DFT results

SiCl₄ adsorbed on dehydrated a-SiO₂ with strained, exposed Si sites and a free OH density of 1.4 nm⁻², intact molecule, surface coverage 0.69 nm^-2 | r2SCAN+rVV10 (remark: one small patch, and a learned potential made the glass; the surface is metastable, as it has a lower form; at best metastable, as a reacted form is lower in r2SCAN+rVV10) | net charge of the adsorbed species by Bader partitioning 0.03 e | adsorbate-induced shift of the vacuum level -0.12 eV
the aqueous cleavage of the Si-O bond of Si(CH(CH3)2)(OH)2-OSiH3 (a cluster model of a low-k film or a silane's monolayer) by HF2⁻, 3 further explicit waters, etchant at 1 mol/L, associative path | ωB97M-V/C-PCM//B3LYP-D4 (remark: this method missed its lab check; the change with temperature is unreliable) | log10 of the Eyring rate constant per bond (s⁻¹) at 80 °C and 1 M etchant 1.6
gaseous TaCl4(OPh)⁺, doublet, cation of: tetrachloro(phenoxo)tantalum | ωB97X-D3(BJ) | ZPE correction 2.733 eV
the gas-phase dissociative electron attachment e⁻ + NbI2 → NbI + I⁻ | B2GP-PLYP-D3(BJ)//ωB97X-D3(BJ) (remark: not checked against measurements) | thermochemical threshold Eth(0 K) 0.74 eV
slab model of the orthorhombic Pca21 HfO₂ (001) surface (free-standing, 6 cation layers), polar direction c, O → 2 Cl exchanges at a density of 1 per 26 Å² per surface, face signs follow the as-cut polarization | one-shot HSE06 on r2SCAN+rVV10 orbitals and geometries (remark: not checked against measurements; the film left that phase as it relaxed, and what it became depends on the search; rough, as the bare film leaves this phase) | substitution energy per O replaced with 2 Cl, relative to the clean slab, with HCl as reactant and H₂O as by-product (negative if exothermic) -0.532 eV
bare Ir(111), O atom (bonded to C, and to Ir of the surface) of intact adsorbed COS, coverage 0.98 per nm² | r2SCAN on r2SCAN+rVV10 geometries (remark: at best metastable, as a reacted form is lower) | O Bader charge (ground state) -1.10 e | Bader charge on core-ionised O, counting the hole's positive charge -0.72 e | number of electrons gained by the adsorbate on core-hole formation from Bader analysis, which overestimates the charge transfer 0.76
(2×2)-O/Ru(0001) (0.25 ML, hcp hollow), surface Ru atom (bonded to 9 Ru, and to N of the adsorbate; 1.1 Å below the adsorbate-free surface's top heavy atom) beside intact adsorbed HNMe2, adsorbed at an areal density of 0.99/nm² | r2SCAN on r2SCAN+rVV10 geometries | Ru Bader charge (ground state) 0.12 e | Bader charge on core-ionised Ru, counting the hole's positive charge -0.17 e
the gas-phase reaction HfCl3(NEtMe) → HfHCl3 + MeN=CHMe | transition-state theory on ωB97M-V//PBE0-D3(BJ) (remark: not checked against measurements; the saddle lies below the separated products) | log10 of the HPL rate constant k∞ in s⁻¹ at 200 °C -6.3 | log10 of the HPL rate constant k∞ in s⁻¹ at 300 °C -2.9 | log10 of the HPL rate constant k∞ in s⁻¹ at 400 °C -0.5
adlayer of CHC on the Si-terminated (10-12) surface of TaSi₂, surface cell area 1.53 nm² | RPBE//rev-vdW-DF2 (remark: not checked against measurements; the surface itself rearranges) | average formation energy per adsorbate with respect to CH₄ and H₂ gases, 6.5 adsorbates/nm² 3.54 eV | average formation energy per adsorbate with respect to CH₄ and H₂ gases, 9.2 adsorbates/nm² 3.79 eV | average formation energy per adsorbate with respect to CH₄ and H₂ gases, 11.8 adsorbates/nm² 4.10 eV
CoCp2 adsorbed on TiN(111), with a full layer of NH in the places of the next N, intact molecule, surface coverage 1.08 nm^-2 | vdW-DF2 (remark: not checked against measurements; an idealized termination) | adsorption energy (negative if bound) -0.50 eV
electron-attachment-induced fragmentation of vapor-phase COBr₂ into CBr₂⁻ and neutral O | PBE0-D3(BJ)//ωB97X-D3(BJ) (remark: not checked against measurements) | thermochemical threshold Eth(0 K) 5.31 eV
two-atom system of uncharged Ar and Cu in free space, lowest state identified, spin-unrestricted SCF | scalar-relativistic r2SCAN | number of excess majority-spin electrons at a distance of 1.1 Å 1 | number of excess majority-spin electrons at a distance of 1.2 Å 1 | number of excess majority-spin electrons at a distance of 1.3 Å 1 | number of excess majority-spin electrons at a distance of 1.4 Å 1 | number of excess majority-spin electrons at a distance of 1.5 Å 1 | number of excess majority-spin electrons at a distance of 1.6 Å 1
gaseous MnI | ωB97M-V//PBE0-D3(BJ) | spin multiplicity of the lowest-energy spin state 7
V_O-2H complex in a-InGaZnO with In:Ga:Zn = 2:1:1, averaged over sites | DD-PBE0 + transition-state theory with r2SCAN prefactors (remark: a learned potential made the glass; not checked against measurements; a larger cell would probably lower r2SCAN's barrier at some sites) | log10 of the lowest-barrier reaction rate (per second) from two H on metals to H₂ at 100 °C in charge state 0 -4.9 | log10 of the lowest-barrier reaction rate (per second) from two H on metals to H₂ at 250 °C in charge state 0 0.4 | log10 of the lowest-barrier reaction rate (per second) from two H on metals to H₂ at 400 °C in charge state 0 3.3
melt-quenched amorphous InGaZnO₄ (quench rate 3 K/ps), O atom (bonded to 1 Ga and 2 Zn; 3.48 Å from the defect) at interstitial H (charge -1; as a hydroxyl; nearest metals Ga at 2.4 Å, Zn at 2.5 Å, Ga at 2.5 Å, Zn at 2.7 Å and Zn at 2.8 Å) | DFT (r2SCAN) (remark: not checked against measurements; a learned potential made the glass; it may ionize in a larger cell; metals trap two of the electrons, and in HSE06 such forms are almost never as stable as charge +1; includes a lasting rearrangement of the glass; without the cell's charged background, about 0.2 eV higher per unit of positive charge; with the core hole its sign may differ) | initial-state contribution to the O 1s binding energy shift from the average over O atoms in the defect-free film -0.24 eV | O 1s binding energy shift in the initial-state approximation, relative to the same atom without the defect -0.18 eV
gas-phase dissociative ionization e⁻ + PCl2(NHtBu) → PCl2 + NHtBu⁺ (rearranged) + 2 e⁻ | r2SCAN-D4//ωB97X-D3(BJ) (remark: not checked against measurements) | thermochemical threshold Eth(0 K) 8.06 eV
bond cleavage in MoO(NH₂)Cl₃* yielding MoO(NH)Cl₃* and H* on the Mo/N-terminated (001) facet of β-phase Mo₂N | optB88-vdW//rev-vdW-DF2 (remark: the same calculation in rev-vdW-DF2 missed its lab check) | energy barrier for the surface reaction from the adsorbed initial state 1.59 eV
SiCl on Si-terminated tetragonal MoSi₂(112) with 12.1 preadsorbed O atoms per nm², surface cell area 1.24 nm² | RPBE//rev-vdW-DF2 (remark: the same calculation in rev-vdW-DF2 missed its lab check on clean surfaces; the surface itself rearranges; the layer rearranges into a lower form than its reference; may include a further rebuilding of the surface) | formation energy E_f with respect to gaseous SiH₄, HCl and H₂ 0.30 eV | adsorption energy relative to that on the clean surface (positive = destabilized) 0.92 eV
CoCp2 adsorbed on bare monoclinic ZrO2(-111), intact molecule, surface coverage 0.75 nm^-2 | r2SCAN+rVV10 (remark: not checked against measurements) | adsorption energy (negative if bound) -1.08 eV
C (Fd-3m), interstitial Cl, charge -1, no free-carrier scattering, 1e20 defects/cm³ | r2SCAN + T-matrix and Boltzmann transport (remark: this method missed its lab check on dopants that give free carriers) | average defect scattering rate of 4 THz phonons from the force-constant difference alone 0.15 ns⁻¹ | average defect scattering rate of 6 THz phonons from the force-constant difference alone 0.81 ns⁻¹ | average defect scattering rate of 8 THz phonons from the force-constant difference alone 2.9 ns⁻¹ | average defect scattering rate of 12 THz phonons from the force-constant difference alone 89 ns⁻¹ | average defect scattering rate of 16 THz phonons from the force-constant difference alone 110 ns⁻¹ | average defect scattering rate of 24 THz phonons from the force-constant difference alone 160 ns⁻¹
reaction Rh(C2H4)2(acac)* → Rh(CH3C(O)CHC(CH2)O)(C2H4)2* + H* on Rh(111) precovered with 23.5 B per nm², 1.57 nm² cell, acac: acetylacetonate | harmonic transition-state theory on rev-vdW-DF2 (remark: this method missed its lab check on clean surfaces' barriers; an adsorbed state may be short-lived; the layer has a lower arrangement that the search missed; the search may have missed a lower arrangement of the layer) | 200 °C forward rate constant, log10(k/s⁻¹) 0.6 | 300 °C forward rate constant, log10(k/s⁻¹) 2.7 | 400 °C forward rate constant, log10(k/s⁻¹) 4.1
wurtzite AlN (P63mc), Zr on Al's site, in its lowest form at each charge | hybrid DFT (HSE06) (remark: not checked against measurements) | lowest eigenvalue of the elastic dipole tensor in charge state +1, with the Fermi level at the VBM (positive for lattice expansion) 9.8 eV | intermediate principal value of the elastic dipole tensor (positive = expansive) for charge state +1, Fermi level at the VBM 9.8 eV | maximum principal elastic dipole, charge +1, EF − E_VBM = 0 (positive for expansion) 13.2 eV
capacitor at V = 0 (film: wurtzite Al₀.₆₇Sc₀.₃₃N (0001), both electrodes: TiN (111) with Ti termination), 8 cation planes thick, ordered alloy with zigzag chains of the rarer cation, rock-salt TiN strained to fit the film, abrupt single-domain model, with 2/3 N added for each outermost cation at its top interface, polarized toward the top interface, planes counted from the interface that the polarization points away from | r2SCAN+rVV10 (remark: not checked against measurements; the electrode is strained by up to 5.6%) | g(EF) for cation layer 1 0.070 per eV per cation | g(EF) for cation layer 2 0.0076 per eV per cation | g(EF) for cation layer 3 0.00087 per eV per cation | g(EF) for cation layer 4 9.6e-05 per eV per cation | g(EF) for cation layer 5 9.7e-05 per eV per cation | g(EF) for cation layer 6 0.00033 per eV per cation
PtAl₂ (platinum dialuminide) (Fm-3m), point defect Oᵢ, H₂O and H₂ partial pressures of 1 bar each, compound formation neglected | RPBE on rescaled r2SCAN geometries (remark: not checked against measurements; a lower, broken-up form of the interstitial isn't counted) | log10 of the oxygen solubility (atoms per host atom) at 100 °C -13.7 | log10 of the oxygen solubility (atoms per host atom) at 400 °C -8.1 | log10 of the oxygen solubility (atoms per host atom) at 800 °C -5.3
NbAs (niobium arsenide) (I4₁md), free-standing (100) nanofilm (thickness 1.21 nm), number of atomic layers N = 7 | PBEsol on rescaled r2SCAN geometries (remark: not checked against measurements) | formation energy per atom relative to the parent bulk crystal at 0 K 0.455 eV atom⁻¹ | effective surface energy γ_eff at 0 K (excess energy per nominal area) 2.54 J/m²
β-Si₃N₄(0001) (OH: 6.0 nm⁻², NH: 6.0 nm⁻²), etch step (*N)2(*NH)SiF + HF(g) → (*N)(*NH)SiF2 + *NH (HF breaking the Si-N back bond (to *N)), 1.50 nm² surface cell | r2SCAN+rVV10 (remark: the surface is metastable, as it has a lower form) | ZPE(adsorbed reactant state) − ZPE(separated reactants) 0.08 eV | ΔZPE_rxn (separated reactants → product) 0.11 eV
O-vacancy defect near the SiO₂/Si(001) interface, structure 3, in a-SiO₂ 2.7 Å from interface 1, at a site bound to 2 Si, Fermi energy at the Si valence-band edge, against the isolated O₂ molecule | HISS (remark: one site in one model; not converged with the cell's size; not checked against measurements) | E^f (q = +2) 8.97 eV
one H atom captured in an O vacancy in a-InGaZnO_x (In:Ga:Zn = 3:1:1), mean over sites, EF = E_CBM, vs. ½O₂ and ½H₂ | DFT (r2SCAN) (remark: a learned potential made the glass; not checked against measurements; some of its traps are shallow in r2SCAN, and may ionise in a larger cell) | defect formation energy E^f[X^q] for q = -1 5.13 eV
gaseous GeMe4, name: tetramethylgermane | CCSD(T)//ωB97X-D3(BJ) (remark: not checked against measurements) | vertical ionization energy 10.24 eV | adiabatic IE 9.11 eV
bare Cu(111), H2O adsorbed on a full inhibitor layer of iodoethane (bound by EtI → C2H5* + I*; 2.7 per nm²), 1.48 nm² cell | r2SCAN+rVV10 | adsorption-induced dipole moment per cell, positive if its positive end points away from the surface 0.09 e Å | ΔΦ -0.11 eV | zero-point energy correction to the adsorption energy 0.09 eV | harmonic ΔS of adsorption at 250 °C and 1 bar -140 J/(mol K)
hexagonal lanthanum oxide, point defect Al_{La}, global-minimum configuration found for each charge state | hybrid DFT (HSE06) (remark: not checked against measurements) | (+/0) CTL above the VBM 0.70 eV | pressure dependence of the (+1/0) level above EV, d(ET − EV)/dP 0 meV/GPa | d[EC − ε(+1/0)]/dP 5 meV/GPa
wet-etch step in which aqueous OH⁻ cleaves the SiC or SiCO model cluster SiF₃-CH(SiH₃)₂ at the Si-C bond, 1 M etchant, 3 more waters treated explicitly, associative channel | ωB97M-V/SMD//B3LYP-D4 (remark: this method missed its lab check) | ΔEel(separated reactants → reactant complex) -28.4 kJ/mol | electronic energy of adduct IM1 with respect to the separated reactants -142.4 kJ/mol | electronic energy of TS2 (Si-C bond cleavage) relative to the separated reactants -8.4 kJ/mol | ΔEel(separated reactants → IM2, bond broken and new group on the central atom) -9.2 kJ/mol | relative electronic energy of TS3 (transfer of 4 H, separated reactants = 0) -9.0 kJ/mol | electronic energy of the product complex relative to the isolated reactants -223.4 kJ/mol